Simulation summary

Within PBEsol, the band of the C-C stretch of CH3 bonded to C (mixed with the C-C stretch of CH2 bonded to C and Si; one mode per cell) at the reacting site after the step O-H* + Si(nPr)Cl3 → O-Si(nPr)Cl2* + HCl on OH-terminated α-cristobalite SiO₂(101) with 4.9 single Si-OH groups per nm² (supercell cross-section 1.6 nm²) (remark: not checked against measurements; the product may have lower forms; rough, from few k-points) is found to have an infrared intensity (per cell, summed over both in-plane directions) of 13 km/mol. Within r2SCAN+rVV10, the band of the symmetric Hf-O stretch of OH bonded to two Hf (one mode per cell) at the reacting site after the step O-H* + MoOCl4 → O-MoOCl3* + HCl on hydroxylated monoclinic HfO2(-111), with 2.3 terminal OH and 2.3 bridging OH per nm² (1.3 nm² cell) (remark: not checked against measurements; other bonds also changed, which the equation doesn't show; the product may have lower forms; less sure, as it couples to atoms that were held) is found to have an infrared intensity (per cell, field normal to the surface) of 3.9 km/mol. Within PBEsol, the band of the skeletal bend at CH bonded to two C and three Mo (mixed with the symmetric Mo-C stretch of CH bonded to two C and three Mo; the 4th highest in wavenumber of 5 such; one mode per cell) at the reacting site after the step Pt(MeCp)Me3 → Pt(MeCp)Me2* + Me* on bare Mo(110) surface (supercell cross-section 1.1 nm²) (remark: not checked against measurements; other bonds also changed, which the equation doesn't show; the product may have lower forms) is found to have an infrared intensity (per cell, field normal to the surface) of 0.0 km/mol. Within r2SCAN+rVV10, the band of the wag of BH2 bonded to Si and Sn (one mode per cell) at the reacting site after the step BH3(g) → BH2* + H* (at the two atoms of one dimer (bare Si and bare Sn)) on adsorbate-free Si(001)-(2x1) (supercell cross-section 2.4 nm²) (remark: not checked against measurements; the product may have lower forms) is found to have an infrared intensity (per cell, field normal to the surface) of 0.0 km/mol. Within PBEsol, the band of the symmetric N-H stretch of hydrogen-bonded NH2 bonded to Si (one mode per cell) at the reacting site after the step N-H* + SiMe3(NMe2) → N-SiMe3* + HNMe2 on (101̄0)-oriented β-Si₃N₄ with 4.5 NH₂ and 4.5 NH surface species per nm² (supercell cross-section 1.3 nm²) (remark: not checked against measurements; the product may have lower forms) is found to have an infrared intensity (per cell, field normal to the surface) of 2.8 km/mol. Within PBEsol, the band of the antisymmetric deformation of CH3 bonded to N (mixed with the umbrella of CH3 bonded to N; 12 modes per cell) at the reacting site after the step Si-H* + Hf(NMe2)4 → Si-Hf(NMe2)3* + HNMe2 on 4H-SiC(0001) with each surface Si atom singly terminated by hydrogen (supercell cross-section 1.0 nm²) (remark: not checked against measurements; the product may have lower forms) is found to have an infrared intensity (per cell, field normal to the surface) of 19 km/mol. The band of the Ga-N stretch of NH2 bonded to Ga (4 modes per cell) at the reacting site before the step N-H* + HfCl4 → N-HfCl3* + HCl on NH₂/H-terminated GaN(101̄0) (one NH₂ on each surface Ga, one H on each surface N) (supercell cross-section 1.0 nm²) was studied in r2SCAN+rVV10 (remark: not checked against measurements), where its infrared intensity (per cell, field normal to the surface) equals 68 km/mol. Within rev-vdW-DF2, the band of the symmetric Si-Cl stretch of Cl bonded to Si (mixed with the motion of the slab's own bonds; one mode per cell) at the reacting site after the step O-H* + SiCl4 → O-SiCl3* + HCl on hydroxylated alpha-Al₂O₃ (0001) carrying 15.3 × 10¹⁴ bridging OH/cm² (supercell cross-section 1.4 nm²) (remark: not checked against measurements; the product may have lower forms; less sure, as it couples to atoms that were held) is found to have an infrared intensity (per cell, field normal to the surface) of 32 km/mol. Within PBEsol, the band of the bend of OH bonded to Ga (one mode per cell) at the reacting site before the step O-SiH2(NHtBu)* + H2O → O-SiH2(OH)* + tBuNH2 (earlier: SiH2(NHtBu)2 binds at O-H and loses NHtBu as tBuNH2) on amorphous InGaZnO4 with 6.9 OH per nm² (1.2 nm² cell) (remark: not checked against measurements; one small patch, and a learned potential made the glass; rough, from few k-points) is found to have an infrared intensity (per cell, summed over both in-plane directions) of 88 km/mol. Within r2SCAN+rVV10, the band of the antisymmetric deformation of CH3 bonded to C (4 modes per cell) at the reacting site after the step ZnEt* → Zn* + Et* (earlier: ZnEt2 dissociates at its bond to Et) on bare Ru(0001) surface (supercell cross-section 1.0 nm²) (remark: not checked against measurements; the product may have lower forms) is found to have an infrared intensity (per cell, field normal to the surface) of 3.8 km/mol. Within rev-vdW-DF2, the band of the C-N stretch of NH bonded to C and two Co (one mode per cell) at the reacting site after the step aniline → NHPh* + H* (aniline dissociates at a bond to H) on bare Co(0001) surface (supercell cross-section 0.8 nm²) (remark: not checked against measurements; the product may have lower forms) is found to have an infrared intensity (per cell, field normal to the surface) of 0.7 km/mol. The band of the rock of CH3 bonded to Si (the 3rd highest in wavenumber of 3 such; one mode per cell) at the reacting site after the step SiMe3(NMe2) → SiMe3* + NMe2* on bare Cu(111) (0.9 nm² cell) was studied in r2SCAN+rVV10 (remark: not checked against measurements; the product may have lower forms), where its infrared intensity (per cell, field normal to the surface) equals 0.0 km/mol. Within rev-vdW-DF2, the band of the symmetric Ta-C stretch of CH bonded to two C and two Ta (the lower in wavenumber of 2 such; 2 modes per cell) at the reacting site after the step RuCp2 → Ru(C5H5)* + C5H5* on bare Ta(110) surface (supercell cross-section 1.2 nm²) (remark: not checked against measurements; the product may have lower forms) is found to have an infrared intensity (per cell, field normal to the surface) of 0.0 km/mol.